TlYTe2 (R-3m, no. 166), carriers: electrons by PBEsol, with HSE06's band energies → conduction-band density-of-states mass from the HSE06 band structure 2.86 m_0